DFT results

r²SCAN with spin-orbit coupling predicts that WPtIn4 (F222, no. 22) has a r²SCAN band gap including spin–orbit coupling of 0.28 eV.

r²SCAN with spin-orbit coupling predicts that NaLaMgH6 (P3) has a r²SCAN band gap including spin–orbit coupling of 3.41 eV.